Computed values

We ran DFT-r2SCAN on Ga2Ag3Mg3 [No. 189] and found that its Bader volume averaged over Mg sites is 6.3 Å^3, its Bader volume averaged over Ag sites is 25.4 Å^3 and its Bader volume averaged over Ga sites is 25.5 Å^3.
When SnGaPdCa [No. 160] is calculated with DFT-r2SCAN, the Bader volume averaged over Ca sites is 15.1 Å^3, the Bader volume averaged over Pd sites is 24.8 Å^3, the Bader volume averaged over Ga sites is 20.2 Å^3 and the Bader volume averaged over Sn sites is 31.1 Å^3.
We ran DFT-r2SCAN on NiW2B2 [No. 71] and found that its Bader volume averaged over W sites is 12.7 Å^3, its Bader volume averaged over Ni sites is 9.8 Å^3 and its Bader volume averaged over B sites is 8.0 Å^3.
We ran DFT-r2SCAN on SnSb3P4O16 [No. 6] and found that its Bader volume averaged over Sn sites is 18.1 Å^3, its Bader volume averaged over Sb sites is 19.2 Å^3, its Bader volume averaged over P sites is 2.8 Å^3 and its Bader volume averaged over O sites is 15.3 Å^3.